| formula | symmetry | case | functional | remark | result |
|---|---|---|---|---|---|
| TiSi2 | Fddd | C trapped at a vacancy of Si, C next to 3 Si and 1 Ti | r2SCAN meta-GGA | rough, from a coarse k-mesh | defect relaxation volume -1.3 Å^3 |
| khatyrkite (Al2Cu) | - | Li_{Cu} defect | DFT (PBEsol) | not checked against measurements | defect relaxation volume 1.8 Å^3; slope of the defect formation energy versus biaxial strain in the (001) plane (tensile positive) -27 meV/%; formation energy change per unit tensile strain under [100] uniaxial stress -9 meV/% |
| wurtzite AlN | - | nearest-neighbor V_{N}–Ga_{Al} pair, lowest-energy configuration for each charge state | r2SCAN meta-GGA | not checked against measurements | relaxation volume at charge -1, Fermi level at the top of the valence band 2.2 Å^3; relaxation volume (charge state -1, electron reservoir at the CBM) -4.6 Å^3; change in formation energy per unit tensile biaxial strain in the (001) plane for charge state -1 with the Fermi level at the valence band maximum -28 meV/%; lowest slope of formation energy vs. tensile strain among defect orientations, uniaxial stress along [100], charge -1, Fermi level at the valence band maximum -24 meV/%; max. dE_f/dε over orientations (uniaxial stress ∥ [100], tensile ε > 0, q = -1, EF = E_VBM) 18 meV/% |
| ZnGaInO4 | P2/m | nearest-neighbor V_{Ga}–N_{O} pair, cations ordered, energetically most favourable configuration at each charge | HSE06 hybrid DFT | the pair may not be bound; an unsure charge correction; not checked against measurements | relaxation volume at charge -3, Fermi level at the top of the valence band 9.8 Å^3; relaxation volume (charge state -3, electron reservoir at the CBM) -1.3 Å^3 |
| wurtzite GaN | - | nearest-neighbor O_{N}–Ge_{Ga} pair, lowest-energy configuration for each charge state | r2SCAN meta-GGA | the pair may not be bound; not checked against measurements | relaxation volume at charge +2, Fermi level at the top of the valence band 1.8 Å^3; relaxation volume (charge state +2, electron reservoir at the CBM) 13.2 Å^3; change in formation energy per unit tensile biaxial strain in the (001) plane for charge state +2 with the Fermi level at the valence band maximum -96 meV/%; rate of change of formation energy with axial tensile strain, stress applied along [100] only, charge +2, electron chemical potential at the valence band maximum -32 meV/% |
| Ta2Si | I4/mcm | interstitial Ta, having pushed one Si off its site | r2SCAN meta-GGA | - | relaxation volume in a 192-site supercell 27.9 Å^3; nearest defect atom–Si distance 2.49 Å; Q_Bader(Ta), defect atom -0.19 e |
| 3C-Ag | - | Ta_{Ag} defect | r2SCAN meta-GGA | the same calculation in PBEsol missed its lab check | defect relaxation volume 0.3 Å^3; slope of the defect formation energy versus biaxial strain in the (111) plane (tensile positive) -2 meV/%; formation energy change per unit tensile strain under [100] uniaxial stress 0 meV/% |
| Rh2Si | Pnma | substitutional C (C_Rh) in the off-centre configuration, Wyckoff 4c site of Rh, shortest interatomic distance 2.39 Å (to Si) | r2SCAN meta-GGA | a host atom left its site as it relaxed | relaxation volume in a 192-site supercell 3.3 Å^3; nearest defect atom–Rh distance 1.91 Å; off-center displacement of the C defect atom 1.26 Å; Q_Bader(C), defect atom -0.56 e |
| RuSi | Pm-3m | F_{i} defect | r2SCAN meta-GGA | a host atom left its site as it relaxed | relaxation volume in a 216-site supercell 16.4 Å^3; nearest defect atom–Si distance 1.57 Å; Q_Bader(F), defect atom -0.97 e |
| monoclinic HfO2 | P21/c | Cu_{i} defect, lowest-energy configuration for each charge state | r2SCAN meta-GGA | not checked against measurements | relaxation volume at charge -1, Fermi level at the top of the valence band 12.5 Å^3; relaxation volume (charge state -1, electron reservoir at the CBM) 11.6 Å^3; change in formation energy per unit tensile biaxial strain in the (001) plane for charge state -1 with the Fermi level at the valence band maximum -193 meV/%; rate of change of formation energy with axial tensile strain, stress applied along [100] only, charge -1, electron chemical potential at the valence band maximum -145 meV/% |
| Mo3Si | Pm-3n | off-center O on Mo's site | r2SCAN meta-GGA | - | relaxation volume in a 216-site supercell -1.7 Å^3; nearest defect atom–Si distance 1.73 Å; off-center displacement of the O defect atom 1.34 Å; Q_Bader(O), defect atom -1.45 e |
| Si | Fd-3m | Zr_Si at the (111) intrinsic stacking fault, defect charge of 0 | r2SCAN (VASP) | - | V_rel (far from the fault) 6.6 Å^3 |